{"formula": "Ca4HfPtO8", "sg": "P2/m", "xc": "DFT-PBEsol", "Voigt–Reuss–Hill shear modulus [GPa]": 66.45, "VRH Young's modulus [GPa]": 170.7, "Γ-point frequency of the computational cell's topmost phonon branch [1/cm]": 645.0, "enthalpy of mixing ΔH_mix from the Pbam end members Ca2PtO4 and Ca2HfO4 [meV/atom]": 0.961, "Poisson's ratio (Hill)": 0.284, "longitudinal acoustic velocity (polycrystalline average) [km s⁻¹]": 5.970}
{"formula": "ZrTi3Te12", "sg": "Cm", "xc": "HSEsol", "density of states within about 0.4 eV of the Fermi energy [states/eV per atom]": 0.241}
{"formula": "Pd3Te2", "sg": "Ibam", "xc": "PBEsol+DMFT", "maximum dynamically screened moment of a d shell in the paramagnetic state [μ_B]": 0.025, "maximum equal-time d-shell moment [μ_B]": 0.734, "quasi-particle mass in units of the bare band mass": 1.042}
{"formula": "ordered PbSe0.375Te0.625", "sg": "P2/m", "case": "neutral V_Pb (site 3 of 5), 32-atom cell, from the pure elements", "xc": "r²SCAN+rVV10", "E_form [eV]": 2.34}